First-principles data

formula  system  functional  remark  energy change ΔE on adding charges to the faces of the bare film by uptake of NH$_{3}$ and loss of H$_{2}$O (per pair, negative when favoured) [eV]
a free-standing (001) film of 6 cation layers cut from polar orthorhombic (Pca21) Hf0.5Zr0.5O2  polar axis c, Hf and Zr in alternate planes, with 1 × (O replaced by N on the positive face and H⁺ added on the negative face) per 26 Å² cell  PBEsol on r2SCAN+rVV10 geometries  not checked against measurements; rough, as the bare film leaves this phase  2.301